gas-phase dissociation MoOCl(OEt) → MoOCl + OEt / ωB97M-V//ωB97X-D3(BJ) (remark: not checked against measurements; a structure keeps a stray imaginary mode) / bond dissociation energy D_0 4.07 eV
gas-phase dissociation SnCl(OMe) → Sn(OMe) + Cl / r²SCAN-D4//ωB97X-D3(BJ) (remark: not checked against measurements) / bond dissociation energy D_0 4.21 eV
the gas-phase dissociation MnCp → Mn + Cp / PBE0-D3(BJ)//ωB97X-D3(BJ) (remark: not checked against measurements) / bond dissociation energy D_0 2.59 eV
the gas-phase dissociation ReOF4 → ReF4 + O / r²SCAN-D4//ωB97X-D3(BJ) (remark: not checked against measurements) / bond dissociation energy D_0 6.61 eV
Ag–N2 bond cleavage in gas-phase Ag(N2) / CCSD(T)//ωB97X-D3(BJ) (remark: not checked against measurements) / bond dissociation energy D_0 0.01 eV
the gas-phase dissociation SiCl(OEt) → Si(OEt) + Cl / B2GP-PLYP-D3(BJ)//ωB97X-D3(BJ) (remark: not checked against measurements) / bond dissociation energy D_0 4.59 eV
gas-phase dissociation Mo(CO)(PMe3) → Mo(PMe3) + CO / ωB97M-V//ωB97X-D3(BJ) (remark: not checked against measurements; far from the other functionals; a ground state's spin is unsure) / bond dissociation energy D_0 1.40 eV
gas-phase dissociation WF6(NMe3) → WF6 + NMe3 / ωB97M-V//ωB97X-D3(BJ) (remark: not checked against measurements) / bond dissociation energy D_0 0.50 eV
gas-phase dissociation Rh(MeCp)(CO) → Rh(MeCp) + CO / B2GP-PLYP-D3(BJ)//ωB97X-D3(BJ) (remark: not checked against measurements; a ground state's spin is unsure) / bond dissociation energy D_0 2.42 eV
the gas-phase dissociation PtH2 → PtH + H / r²SCAN-D4//ωB97X-D3(BJ) (remark: not checked against measurements; includes a large, rough spin-orbit shift) / bond dissociation energy D_0 3.20 eV
reaction VOF2(g) → VOF(g) + F(g) / CCSD(T)//ωB97X-D3(BJ) (remark: not checked against measurements; some of this molecule's thresholds have a large triples correction) / bond dissociation energy D_0 5.83 eV
gas-phase dissociation Ti(C5Me5)(OMe)3 → Ti(C5Me5)(OMe)2 + OCH3 / ωB97M-V//ωB97X-D3(BJ) (remark: not checked against measurements) / bond dissociation energy D_0 3.51 eV
the gas-phase dissociation InHMe2 → InHMe + CH3 / PBE0-D3(BJ)//ωB97X-D3(BJ) (remark: not checked against measurements) / bond dissociation energy D_0 2.62 eV
the gas-phase dissociation TiCl(OH) → TiCl + OH / ωB97M-V//ωB97X-D3(BJ) (remark: not checked against measurements) / bond dissociation energy D_0 5.23 eV
the gas-phase dissociation GeHF2Cl → GeF2Cl + H / ωB97M-V//ωB97X-D3(BJ) (remark: not checked against measurements) / bond dissociation energy D_0 3.46 eV
gas-phase dissociation CoCl2(NHMe2) → CoCl(NHMe2) + Cl / B2GP-PLYP-D3(BJ)//ωB97X-D3(BJ) (remark: not checked against measurements; spin-contaminated) / bond dissociation energy D_0 3.52 eV
gas-phase dissociation Hdmae → (CH3)2NCHCH2OH + H, parent molecule: 2-dimethylaminoethanol / ωB97M-V//ωB97X-D3(BJ) (remark: not checked against measurements) / bond dissociation energy D_0 3.85 eV
gas-phase dissociation Ge(tBu)Cl3 → GeCl3 + tBu / B2GP-PLYP-D3(BJ)//ωB97X-D3(BJ) (remark: not checked against measurements) / bond dissociation energy D_0 3.19 eV
the gas-phase dissociation AlCp → Al + Cp / B2GP-PLYP-D3(BJ)//ωB97X-D3(BJ) (remark: not checked against measurements) / bond dissociation energy D_0 4.01 eV
gas-phase dissociation AlH(NHMe) → Al(NHMe) + H / CCSD(T)//ωB97X-D3(BJ) (remark: not checked against measurements) / bond dissociation energy D_0 1.77 eV
the gas-phase dissociation VOBr → VBr + O / ωB97M-V//ωB97X-D3(BJ) (remark: not checked against measurements; unsure, as CCSD(T) disagrees) / bond dissociation energy D_0 6.29 eV
gas-phase dissociation Nb(NEt2) → Nb + NEt2 / CCSD(T)//ωB97X-D3(BJ) (remark: not checked against measurements) / bond dissociation energy D_0 3.55 eV
gas-phase dissociation WO2Me2 → W(O)Me2 + O / ωB97M-V//ωB97X-D3(BJ) (remark: not checked against measurements; a ground state's spin is unsure) / bond dissociation energy D_0 7.55 eV
gas-phase dissociation Al(C5Me5) → Al + C5Me5 / PBE0-D3(BJ)//ωB97X-D3(BJ) (remark: not checked against measurements) / bond dissociation energy D_0 3.74 eV
the gas-phase dissociation C2F5 → CF3CF + F, parent molecule: pentafluoroethyl radical / CCSD(T)//ωB97X-D3(BJ) (remark: not checked against measurements) / bond dissociation energy D_0 4.69 eV
the gas-phase dissociation HfCp2Me → HfCp2 + CH3 / r²SCAN-D4//ωB97X-D3(BJ) (remark: not checked against measurements; a ground state's spin is unsure) / bond dissociation energy D_0 2.99 eV
gas-phase dissociation Ga(OMe)2 → Ga(OMe) + OCH3 / r²SCAN-D4//ωB97X-D3(BJ) (remark: not checked against measurements) / bond dissociation energy D_0 1.55 eV
gas-phase dissociation SiCpH3 → SiCpH2 + H / ωB97M-V//ωB97X-D3(BJ) (remark: not checked against measurements) / bond dissociation energy D_0 3.92 eV
gas-phase dissociation Ta(NtBu)(NMe2)3 → Ta(NtBu)(NMe2)2 + NMe2 / ωB97M-V//ωB97X-D3(BJ) (remark: not checked against measurements) / bond dissociation energy D_0 3.99 eV
gas-phase dissociation Ga(NEt2)2 → Ga(NEt2) + NEt2 / r²SCAN-D4//ωB97X-D3(BJ) (remark: not checked against measurements) / bond dissociation energy D_0 1.02 eV
the gas-phase dissociation GeOBr → GeO + Br / r²SCAN-D4//ωB97X-D3(BJ) (remark: not checked against measurements) / bond dissociation energy D_0 1.22 eV
reaction SiHClBr(g) → SiHCl(g) + Br(g) / r²SCAN-D4//ωB97X-D3(BJ) (remark: not checked against measurements) / bond dissociation energy D_0 3.02 eV